Mg2TeSe5 (C2/c)
functional: MS2
density of states within about 0.4 eV of the Fermi level: 0.176 states/eV per atom